crystal	case	functional	remark	result
added oxygen atom in amorphous Ta4N5	single cell, lowest-energy site, Ta neighbors at 1.96, 2.12 and 2.14 Å	DFT-r2SCAN	a most stable site has a host atom moved to another place, and a lower one may have been missed; a learned potential made the glass	oxygen vibrational wavenumber in the fixed host (lowest of three modes) 382 cm⁻¹; O vibrational frequency (host atoms fixed, middle of three modes) 477 cm⁻¹; frequency of the highest of three localized O vibrations with the host held fixed 561 cm⁻¹
subsurface interstitial O under the Cu(111) surface	the most weakly bound atom of an adsorbed layer of 15.8 O atoms/nm² (8 per cell), with the others left on the surface, most stable site 2.15 to 4.3 Å deep	rev-vdW-DF2	metastable, as a structure with a displaced host atom lies over 1 eV lower	ν_min(O) (lowest of 3 modes, fixed host) 376 cm⁻¹; middle of the three vibrational frequencies of O (host atoms fixed) 390 cm⁻¹; frequency ν of the stiffest of the three localized O modes with the host held fixed 412 cm⁻¹
Ir(111) with O at the transition state for inward diffusion	1.7 oxygen atoms nm⁻², on the path linking the energetically preferred shallow (≤ 2.15 Å) and deeper (2.15–4.3 Å) subsurface positions	rev-vdW-DF2	magnetic, but relaxed without spin; the saddle leads to a state with a displaced host atom	ν⊥(O) (lower of two modes perpendicular to the path, fixed host) 537 cm⁻¹; O vibrational frequency (higher of two transverse modes, frozen lattice) 614 cm⁻¹
atomic oxygen occupying a subsurface interstice of aluminum/rhodium-terminated RhAl(110)	4 O* per cell, areal density 5.3 nm⁻², weakest-binding one moved to its minimum-energy site in the first 2.15 Å under the surface, other O* staying adsorbed	rev-vdW-DF2	-	ν_min(O) (lowest of 3 modes, fixed host) 280 cm⁻¹; middle of the three vibrational frequencies of O (host atoms fixed) 303 cm⁻¹; frequency ν of the stiffest of the three localized O modes with the host held fixed 616 cm⁻¹
oxygen interstitial in the subsurface region of tetragonal WSi2(112) (Si-terminated)	1.2 O atoms/nm², lowest-energy site 2.15–4.3 Å below the surface	rev-vdW-DF2	-	ν_min(O) (lowest of 3 modes, fixed host) 441 cm⁻¹; middle of the three vibrational frequencies of O (host atoms fixed) 443 cm⁻¹; frequency ν of the stiffest of the three localized O modes with the host held fixed 606 cm⁻¹
transition state for diffusion of O into the ferromagnetic Co(0001) surface	2.1 oxygen atoms nm⁻², on the path linking the energetically preferred shallow (≤ 2.15 Å) and deeper (2.15–4.3 Å) subsurface positions	rev-vdW-DF2	-	ν⊥(O) (lower of two modes perpendicular to the path, fixed host) 714 cm⁻¹; O vibrational frequency (higher of two transverse modes, frozen lattice) 719 cm⁻¹
the transition state for diffusion of O into the Ru(10-10) surface	1.4 O atoms/nm², between its most stable site up to 2.15 Å deep and that 2.15 to 4.3 Å deep	rev-vdW-DF2	-	ν⊥(O) (lower of two modes perpendicular to the path, fixed host) 617 cm⁻¹; O vibrational frequency (higher of two transverse modes, frozen lattice) 710 cm⁻¹
transition state for O diffusion into Si-terminated Mo3Si(110)	4.4 oxygen adatoms per square nanometer (3 per cell), all left on the surface but the most weakly bound, which is between its best surface site and its best buried site no deeper than 2.15 Å	rev-vdW-DF2	the saddle leads to a state with a displaced host atom	ν⊥(O) (lower of two modes perpendicular to the path, fixed host) 298 cm⁻¹; O vibrational frequency (higher of two transverse modes, frozen lattice) 628 cm⁻¹